Simulation summary

- SnGe<sub>2</sub>HfO<sub>8</sub> (Cmm2): GGA-PBEsol m<sub>h</sub>* (harmonic average over directions) 1.634 m_0